According to r2SCAN+U, ZnNiO₂ (space group Fd3̄m, no. 227) has a ρ of 6.86 g/cm3 and a decomposition energy (negative if stable) of 62 meV atom⁻¹. According to r2SCAN, Mo₃CrC₃ (space group Amm2, no. 38) has a ρ of 8.11 g/cm3, a decomposition energy (negative if stable) of 121 meV atom⁻¹, a cohesive energy (E_coh) of 6.19 eV/atom and a DOS at E_F of 0.30 per eV per atom. At the r2SCAN level, TiRu3B2 (space group Cmc21) shows a ρ of 9.04 g/cm3, a decomposition energy (negative if stable) of -21 meV atom⁻¹, a cohesive energy (E_coh) of 6.57 eV/atom and a DOS at E_F of 0.26 per eV per atom. At the HSE06 level, CuGaAlPN₄ (space group Pc, no. 7) shows a calculated energy band gap of 3.39 eV. At the r2SCAN+rVV10 level, Ga₃Br₅ (space group C2/m, no. 12) shows a ΔE_f of -0.76 eV/atom. At the r2SCAN+U level, FeVO₃ (space group R3c, no. 161) shows a shear modulus μ of 81 GPa and a tensile modulus of 217 GPa. At the LAK level, LiCaP (space group Imm2, no. 44) shows a cell volume per atom of 19.4 Å³/atom. At the r2SCAN level, a (001)-oriented surface of molybdenum monocarbide (space group I4₁md, no. 109) shows a surface energy per unit area of 2.96 J/m2.